formula, space group, system, theory, remark, result, measured
triclinic Pd8Si2P, "P-1, No. 2", "neutral palladium-on-silicon antisite (PdSi), 33-atom cell, from the pure elements", r2SCAN+SOC, doubtful: it includes the strain energy of another functional's geometry, defect formation energy 2.93 eV, -
rhombohedral IrNi, "R-3m, No. 166", "substitutional platinum impurity at the nickel site (PtNi), 1 in 16", DFT (LDA), doubtful: it includes the strain energy of another functional's geometry, substitution energy 0.11 eV, -
hexagonal Hf2Cr3Ir, "P6_3/mmc, No. 194", "neutral vacant iridium site (VIr), 36-atom cell", DFT (r2SCAN), -, average outward relaxation of the first-neighbor shell around the defect -0.024 angstrom; displacement d_max of the most displaced host atom 0.072 angstrom, -
rhombohedral ZnInAsTe, "R3m, No. 160", "substitutional bromine impurity at the tellurium site (BrTe), 1 in 7", hybrid DFT (HSE06), -, theoretical largest gap near E_F 0.905 eV; theoretical HOMO-LUMO gap 0.000 eV, -
tetragonal PrCo2B2, "I4/mmm, No. 139", -, hybrid DFT (HSE06), -, theoretical energy band gap 0.00 eV, -
tetragonal CaGa2SiN4, "I-42m, No. 121", -, DFT (PBEsol), -, elastic stiffness coefficient c13 140.8 GPa; elastic stiffness coefficient c33 133.3 GPa; elastic stiffness coefficient c44 124.0 GPa; Voigt-Reuss-Hill Poisson ratio ν_VRH 0.302; v_L (polycrystal) 7.216 km/s; transverse acoustic velocity v_T in polycrystalline form 3.844 km/s, -
monoclinic ZrTe3, "P2_1/m, No. 11", "2D form, 2 layers", HSE06+D3(BJ), -, theoretical energy band gap 0.00 eV, "bulk ZrTe3 (monoclinic, P21/m): band gap 0 eV (a metal, no gap)"
monoclinic TaNb2Al9(100), "C2/m, No. 12", 8.5 Å film, MACE-MPA-0 (machine-learned potential), -, specific surface energy 2.12 J m-2, -
ScInS3, -, "La substituting for Sc in a sheet, 1 in 4", DFT (r2SCAN), doubtful, IP 6.71 eV, -
orthorhombic V5Ru6Si, "Cmmm, No. 65", "neutral vacant vanadium site (Va_V) (next to 8 Ru and 6 V), 36-atom cell, from the pure elements", hybrid DFT (HSE06), doubtful: it includes the strain energy of another functional's geometry, defect formation energy 0.90 eV, -
trigonal Fe2Rh3Cu(10-10), "P-3m1, No. 164", 7.2 Å film, hybrid DFT (HSE06), -, theoretical energy band gap 0.00 eV, -
rhombohedral PdAu2(11-20), "R-3m, No. 166", 5.7 Å film, DFT (PBEsol), -, DOS within ~0.2 eV of E_F 0.583 states/eV per atom, -
Au3GaSn, P21/m, -, r2SCAN-L, -, theoretical energy band gap 0.00 eV, -
orthorhombic GaAl2As3, "Cmc2_1, No. 36", -, PBEsol+D3(BJ), -, hole effective mass m_h* harmonically averaged over directions 0.234 m_e, -
NiAl5, P-3m1, "(10-10) surface, 9.8 Å film", MS0, -, E_vac − E_F 4.01 eV, -
orthorhombic CdSn2S3, "Imm2, No. 44", "2D form, 1 layer", hybrid DFT (HSE06), doubtful: it includes the strain energy of another functional's geometry, E_f -0.45 eV atom⁻¹, -